Calculated properties

r²SCAN gives the Ti-V-Ga compound Ti$_{3}$VGa$_{2}$ in Cmmm, no. 65 a plasma frequency ω$_{p}$ of 2.73 eV, a root-mean-square Fermi velocity of 2.53 ×10⁵ m/s, a ρ$_{0}$ × λ of 18.2 ×10⁻¹⁶ Ω m², a smallest principal plasma frequency of 2.63 eV, a Drude plasma energy (maximum over directions) of 2.77 eV and a product of bulk resistivity and mean free path (ρ$_{0λ}$) along the optimal axis of 17.8 ×10⁻¹⁶ Ω m².